DFT results

crystal; symmetry; theory; ΔE_mix vs. F-43m GaN and F-43m BN [meV atom⁻¹]
Ga3BN4; #215; MACE-MPA-0+D3(BJ) (machine-learned potential); 175.2